Computed values

r²SCAN run on BaPb2F6 [I4/mmm] finished: high-frequency dielectric constant ε_∞ (r2SCAN) = 2.84
HSE06 run on LaCdPO [R-3m] finished: E_form = -1.90 eV per atom
PBE run on Li3CoAl [P4mm] finished: V/N = 15.9 Å³ per atom
r²SCAN run on ThMnRhP2 [P42/mmc] finished: V/N = 17.1 Å³ per atom
r²SCAN run on LiMn6Bi6 [P-62m] finished: V/N = 23.2 Å³ per atom
r2SCAN+U run on Mn2VO6 [P21] finished: calculated bandgap energy = 0.00 eV
r2SCAN+U run on Cr4O3(AsO4)2 [P-1] finished: largest local moment = 2.28 μB, magnetization = 0.00 T, lowest energy among non-FM spin configurations, referenced to FM = -91 meV per magnetic atom
r²SCAN run on EuTiO3 (europium titanate) [Imma] finished: D_calc = 6.98 g/cc, ΔE vs. competing phases = -56 meV/atom, atomization energy per atom = 6.54 eV per atom, density of states at the Fermi level = 0.27 per eV per atom; vs experimental value: EuTiO3 (perovskite type, Pm-3m): density 6.952 g/cm³ (X-ray cell volume)
r²SCAN run on Zr2Fe3Si [P63/mmc] finished: shear modulus G = 100 GPa, E-modulus = 244 GPa
r2SCAN+rVV10 run on RbAlSn2Te6 [P1] finished: E_form = -0.48 eV per atom
r2SCAN+D4 run on SeCl4 (selenium tetrachloride) [I-43m] finished: magnetic moment = 0.00 μB/atom
r²SCAN run on Ti2Bi [I4/mmm] finished: D_calc = 7.83 g/cc, ΔE vs. competing phases = -32 meV/atom, atomization energy per atom = 4.13 eV per atom, density of states at the Fermi level = 0.50 per eV per atom
a learned potential, which relaxed it where DFT didn't run on LiTbMg3Cd2 [F222] finished: MLIP-relaxed volume = 22.11 Å³ per atom, formation energy after relaxation with a machine-learned potential only = -0.117 eV per atom, MLIP hull distance at the MLIP-optimized geometry = 74 meV/atom
r2SCAN+U run on MnTaO3F [Cc] finished: D_calc = 6.87 g/cc, ΔE vs. competing phases = 34 meV/atom
r²SCAN run on Cs2Os2O9 [Cm] finished: V/N = 20.1 Å³ per atom
r2SCAN+rVV10 run on CuNBr [Cmce] finished: E_form = -0.23 eV per atom